First-principles data

compound  space group  system  method  remark  result
Al₂O₃/GaN(0001)  -  O atom (bonded to 3 Al at 1.72 to 1.87 Å; 3.0 Å from the defect's centre; 2.9 Å into the amorphous Al2O3 from the interface at the Ga face (0001) of GaN) at interstitial H (charge -1; 4.2 Å into the amorphous Al2O3 from the interface at the Ga face (0001) of GaN) in a stack  HSE06 ΔSCF  atoms' shifts narrowly missed their lab check; one small model of the interface; the glass has partly ordered  O 1s core-level shift with respect to the mean binding energy in the interior of a-Al₂O₃ without the defect -1.14 eV
wurtzite AlN  P63mc  Ga on Al's site next to Hf on Al's site, in its lowest form at each charge  DD-r²SCAN  not checked against measurements  lowest of the three principal elastic dipole components, charge -1, Fermi level pinned to the VBM (positive = lattice dilation) 11.9 eV; elastic dipole P_mid (intermediate eigenvalue, positive for outward expansion of the crystal), charge -1, EF = VBM 27.0 eV; largest principal value of the elastic dipole tensor in charge state -1 with the Fermi level at the VBM (positive for lattice expansion) 29.3 eV
hafnon (hafnium silicate)  -  complex formed by a Hf vacancy and Si on the Hf site, charge 0, spin 1, about C1 symmetry, nucleus: Si with 4 O at 1.61 to 1.70 Å, 1.7 Å from the atom with the most spin  DD-PBE0 on HSE06 geometries  the isotropic part lacks core polarization  Fermi-contact hyperfine coupling a for silicon-29 16.3 MHz; anisotropic part b of the silicon-29 hyperfine interaction (where A∥ = a + 2b) -0.54 MHz
H-covered Si(001)-2×1 with rebonded SB steps  -  reaction SiH3(g) + H* → SiH4(g) (abstraction by a radical) at a surface Si atom that is rebonded to a step, 4.73 nm² cell  RPBE//r²SCAN+rVV10  r2SCAN+rVV10 missed its lab check on barriers; a barrierless path may exist; the surface has already gained unpaired spins  activation barrier from the adsorbed state 0.18 eV
the reaction CH3CNCH2* → CH3CNCH* + H* on Co/Si-terminated CoSi2(110)  -  -  RPBE//rev-vdW-DF2  -  Ea from the adsorbed reactant 1.08 eV
heterogeneous reaction Ni(CO)₄(gas) + 2 O₂(gas) → Ni(solid) + 4 CO₂(gas)  -  -  ωB97M-V with measured sublimation enthalpies  this method missed its lab check  ΔH_rxn(298 K) -10.80 eV
molybdenum mononitride (MoN)  Pnma, orthorhombic  Pd dopant on a Mo site  r²SCAN  -  Bader charge on Pd 0.38 e; local magnetic moment on Pd 0 Bohr magnetons; relaxation volume ΔV_rel 2.3 Å³; minimum Pd-N distance 2.25 Å; minimum Pd-Mo distance 2.71 Å
monoclinic ZrO2  P21/c  N on O's site, on the O site with 3 Zr neighbours at a mean 2.09 Å, net spin 0 μB at charge +3 and 1 μB at charge +2, in a metastable form at charge +3  HISS  one charge is never the lowest (negative U); a lower electronic state was found; such barriers missed their lab check, and real ones can be far lower  classical e⁻ capture barrier (CCD curve crossing, q_initial = +3) 2.17 eV; ΔEb for e⁻ capture (Marcus), initial charge state +3 2.16 eV
amorphous oxide of Ga and Zn in the atomic ratio 5:1  -  Ga atom (bonded to 5 O; 3.44 Å from the defect) at interstitial H (charge +1; as a hydroxyl; nearest metals Ga at 2.5 Å, Ga at 2.6 Å, Ga at 3.1 Å, Ga at 3.4 Å and Ga at 3.5 Å)  r²SCAN  such values missed their lab check; a learned potential made the glass  ⁷¹Ga QCC (C_Q) 6.9 MHz; EFG asymmetry parameter η 0.27
gallium nitride (GaN)  -  complex formed by a Mg dopant on a Ga site and a Be dopant on a Ga site, charge -1, spin 1/2, about C1 symmetry, nucleus: Ga with 4 N at 1.93 to 1.97 Å, 1.97 Å from the atom with the most spin  DD-PBE0 on HSE06 geometries  -  ⁶⁹Ga quadrupole coupling constant 7.60 MHz; Voronoi spin population of the atom -0.005 electrons
Ti substituting for Ni at the coincidence interface of NiAl(110) with two sheets of graphene  -  one solute atom per 1.04 nm², matched at 9:20 surface cells, rotated by 30°, graphene strained by 0.8% and -1.2%  rev-vdW-DF2  not checked against measurements; an idealized interface, with no sites tried inside the graphene; the solute relaxes over 1 Å off that site  ΔE_seg for the lowest-energy segregation site, bulk NiAl substitutional reference (negative = attractive) -1.29 eV
rutile TiO2  P42/mnm  Rh on Ti's site, net spin 3 μB at charge +2 and 2 μB at charge +1  HISS  depends on the cell's size; the host itself traps this carrier about as well; this method missed its lab check  (+/2+) charge transition level above the VBM 0.76 eV; (+/2+) charge transition level below the CBM 3.40 eV
product-side complex in the gas-phase protolytic ligand exchange RhCl₃ + HBr → RhBrCl₂ + HCl  -  singlet  ωB97X-D3(BJ)  -  Rh–Cl distance (bond broken in the reaction) 2.49 Å; MBO of the Rh–Cl bond that breaks in the reaction 0.43; H–Br distance (bond broken in the reaction) 3.77 Å; MBO of the H–Br bond that breaks in the reaction 0.00; r(Rh–Br) for the bond made in the reaction 2.32 Å; Mayer bond order of the Rh–Br bond formed in the reaction 1.09
W2N  I41/amd  Bi on N's site  r²SCAN  not checked against measurements; the host's order may not be its lowest; the ideal crystal is unstable in this method  E_sol(Bi) vs. bulk Bi and N₂ 12.30 eV
transition state of the gas-phase protolysis Ta((CH3)3CN)(N(CH3)2)3 + N2H4 → Ta((CH3)3CN)(N(CH3)2)2(NH2NH) + HN(CH3)2  -  singlet path  ωB97X-D3(BJ)  -  abs(ν_imag) 1044 cm⁻¹; net charge of the first reactant fragment from Hirshfeld population analysis -0.16 e
gallium arsenide (GaAs)  -  complex formed by a Ga vacancy and a Te dopant on an As site, charge -1, spin 1/2, about Cs symmetry, nucleus: Ga with 4 As at 2.45 to 2.47 Å, 2.45 Å from the atom with the most spin  DD-PBE0 on HSE06 geometries  sensitive to the k-mesh  Voronoi spin population of the atom 0.010 electrons